Computed values

| Compound | Case | Theory | Remark | Zero-point energy correction to the forward activation energy [eV] |
|---|---|---|---|---|
| the reaction Ir(acac)3* → Ir(CH3C(O)CC(CH3)O)(acac)2* + H* on Ir(111) precovered with 3.7 NH per nm² | 1.61 nm² cell, acac: acetylacetonate | rev-vdW-DF2 | the layer has a lower arrangement that the search missed; the layer rearranges into a higher form than its reference, and a lower one may exist; the search may have missed a lower arrangement of the layer | -0.15 |